The band of the skeletal bend at N bonded to two C and two Ir (mixed with the rock of CH3 bonded to N; the highest in wavenumber of 3 such; one mode per cell) at the reacting site after the step Hf(NMe2)4 → Hf(NMe2)3* + NMe2* on clean Ir(111) (cell covering 1.0 square nanometres) was studied in r2SCAN+rVV10 (remark: not checked against measurements; the product may have lower forms), where its infrared intensity (per cell, field normal to the surface) equals 0.0 km/mol.
Within rev-vdW-DF2, the band of the symmetric Mo-N stretch of N bonded to two C and two Mo (mixed with the motion of the slab's own bonds; one mode per cell) at the reacting site before the step NMe2* + H* → HNMe2 (earlier: HNMe2 dissociates at a bond to H) on clean Mo(110) (cell covering 1.1 square nanometres) (remark: not checked against measurements) is found to have an infrared intensity (per cell, field normal to the surface) of 1.7 km/mol.